Computed values

Ta3NbO10 (P1, triclinic) was studied in PBEsol, where its formation energy equals -2.8 eV per atom.
a (11-20)-oriented Y4CdAs4S surface (R3m, rhombohedral) (t_film = 6.8 Å) was studied in PBE, where its theoretical smallest direct gap equals 0.838 eV.
A substitutional Mo impurity at the Ta site (Mo(Ta)) in Li2TaNbO6 (R3, rhombohedral) (1 out of 4) was studied in HSE06 (remark: doubtful), where its net spin magnetisation per cell equals 1 Bohr magnetons and its maximum spin magnetic moment on a single atom equals 0.451 Bohr magnetons.
Na2Zn3Te4 (P-43m) was studied in LDA, where its lattice parameter a equals 6.322 angstrom.